Calculated properties

DFT-PBEsol predicts that a (10-11)-oriented surface of rhombohedral Fe3Ga2 (R-3m) (12.5 Å film) has a net moment of 1.1 μB/atom.

DFT-r2SCAN gives a (11-20)-oriented surface of rhombohedral ordered Hg0.2Zn0.8Te (R3m) (6.5 Å film) an electron affinity of 3.6 eV.

DFT-r2SCAN gives a (10-10)-oriented surface of trigonal Ni3TiZn2 (P-3m1) (3.5 Å film) a work function of 3.7 eV.

DFT-PBEsol gives the (100) surface of Ti4MoIr3 (I4/mmm) (4.4 Å film) a density of states within about 0.2 eV of the Fermi level of 0.757 states/eV per atom.

DFT-HSE06 gives Ca2SnS4 (Ama2) a lattice constant a of 9.740 Å, a lattice constant b of 10.17 Å and a lattice constant c of 7.002 Å.

MS-PBEl gives Te_S[0] (site 5 of 5) in trigonal Nb2S5Te3W2 (P3m1) (36-atom cell, from the pure elements) (remark: doubtful: it includes the strain energy of another functional's geometry) a defect formation energy of 0.8 eV.

DFT-PBEsol predicts that H_i[0] in hexagonal CaPd6Y (P-6m2) (24-atom cell, from the pure elements) has a defect formation energy of -0.8 eV.

DFT-r2SCAN predicts that Ge_Si in hexagonal AuLuSi (P-6m2) (1 in 8) has a substitution energy of 0.1 eV.

SevenNet-l3i5 (machine-learned potential) predicts that the (111) surface of YbSn3 (Pm-3m) (10.7 Å film) has a surface energy of 0.3 J/m2.

DFT-PBEsol predicts that a (010)-oriented surface of orthorhombic Al6Cu5Rh (Cmmm) (12.6 Å film) has a surface energy of 1.3 J/m2.

DFT-PBEsol predicts that tetragonal Hf5MnRh4 (P4/mmm) has a bulk modulus of 191 GPa.

DFT-r2SCAN gives Fe_Pt (5-fold site) in orthorhombic CaGaPt2Si (Cmme) (1 in 12) a density of states within about 0.4 eV of the Fermi level of 0.516 states/eV per atom, a spin polarisation near the Fermi level of -4.24 %, a net spin moment of the cell of 2.879 μB and a largest spin moment on one atom of 2.587 μB.

DFT-r2SCAN gives In substituting for Cu (site 2 of 2) in BaCu3O4 (Cmmm) (1 in 12) a lattice constant a of 5.571 Å, a lattice constant b of 11.16 Å, a lattice constant c of 3.911 Å, a mean distance from the doped site to its 4 nearest neighbours of 2.052 Å and a change in volume per atom of 1.706 %.

MACE-MPA-0 (machine-learned potential) gives SrCrNiP2 (I-4m2) a shear modulus (Hill average) of 28.19 GPa, a Young's modulus (Hill average) of 72.45 GPa, an elastic constant C11 of 136.7 GPa, an elastic constant C12 of 27.63 GPa, an elastic constant C13 of 42.00 GPa and an elastic constant C33 of 53.69 GPa.

DFT-r2SCAN gives Cu_Fe (next to 4 Fe and 4 Ge) in inverse Heusler CoFe2Ge (6.25% Cu) a lattice constant a of 5.699 Å, a mean distance from the doped site to its 8 nearest neighbours of 2.518 Å and a change in volume per atom of 0.297 %.

DFT-PBEsol gives Au_Mg in magnesium metagermanate ilmenite (1 in 8) a net spin moment of the cell of 1 μB and a largest spin moment on one atom of 0.472 μB.